DFT results

Within r²SCAN, the (100) face of chalcopyrite LiInTe₂ (space group #122) (remark: perhaps lowered by a distortion) is found to have a specific surface energy of 0.44 J m⁻².
Within r2SCAN+rVV10, the (310) face of Th₄AgAs₃ (space group #221) is found to have a specific surface energy of 1.37 J m⁻².
The (0001) face of NaFe₄N₄ (space group #166) was studied in r²SCAN, where its specific surface energy equals 0.99 J m⁻².
The (010) face of SiB₁₂C₂ (space group #8) was studied in r²SCAN, where its specific surface energy equals 2.92 J m⁻².
The (110) face of MnNiAs (space group #216) was studied in r²SCAN, where its specific surface energy equals 1.41 J m⁻².
Within r²SCAN, the (101̄1) face of Pm₃Sc₃Tl₂C₂ (space group #166) (remark: perhaps lowered by a distortion) is found to have a specific surface energy of 1.09 J m⁻².
The (101) surface of HgCdO2 (space group Pnnm) was studied in r2SCAN+rVV10, where its specific surface energy equals 0.80 J m⁻².
The (100) face of spinel Mg₂GeO₄ was studied in r²SCAN, where its specific surface energy equals 1.66 J m⁻².